{"compound": "In3BP3As", "space_group": "Amm2", "method": "DFT-PBEsol", "formation energy [eV/atom]": 0.07}
{"compound": "Co2Cu5Al intermetallic", "space_group": "R-3m", "system": "+0.75% [0001] uniaxial strain", "method": "MACE-MPA-0 (machine-learned potential)", "energy relative to the unstrained cell [meV/atom]": 0.428, "uniaxial stress, positive in tension [GPa]": 1.506}
{"compound": "Hf3GeO", "space_group": "Cmcm", "system": "-1.2% [100] uniaxial strain", "method": "DFT-r2SCAN", "longest distance from Ge to its first shell of neighbours [Å]": 2.808, "mean transverse strain [%]": 0.402}
{"compound": "YOI", "space_group": "R-3m", "system": "biaxial ε_∥ = +1.2%, (0001) plane", "method": "r2SCAN+D3(BJ)", "hole mass (harmonic mean over directions) [m_e]": 0.769, "energy relative to the unstrained cell [meV/atom]": 2.745, "mean in-plane stress, positive in tension [GPa]": 1.627}
{"compound": "NaBaCdBi intermetallic", "space_group": "F-43m", "method": "DFT-PBEsol", "bulk modulus [GPa]": 26}
{"compound": "Sr2AuZn intermetallic", "space_group": "P21/m", "system": "biaxial ε_∥ = -0.75%, (001) plane", "method": "DFT-r2SCAN", "longest distance from Zn to its first shell of neighbours [Å]": 2.664, "strain normal to the (001) plane [%]": 0.892}
{"compound": "strontium copper oxide (SrCuO2)", "space_group": "Cmcm", "system": "+2% [010] uniaxial strain", "method": "DFT (LDA)", "magnetic moment [μB/atom]": 0.00}
{"compound": "Na2La2SbCl5", "space_group": "I4/mmm", "method": "HSE06+D3(BJ)", "calculated band gap [eV]": 0.48}
{"compound": "MnPd3Ag4 intermetallic", "space_group": "Immm", "method": "BEEF-vdW", "remark": "doubtful: it includes the strain energy of another functional's geometry", "formation energy [eV/atom]": -0.10}
{"compound": "NbWAgCu", "space_group": "Pmm2", "method": "PET-OMat-S (machine-learned potential)", "volume [Å³/atom]": 16.0}
{"compound": "CuIn3As2Se2", "space_group": "P-4m2", "method": "SG4", "formation energy [eV/atom]": -0.25}
{"compound": "AlB4N5", "space_group": "I-4m2", "system": "biaxial ε_∥ = -1.5%, (100) plane", "method": "DFT-HSE06", "volume [Å³/atom]": 6.5}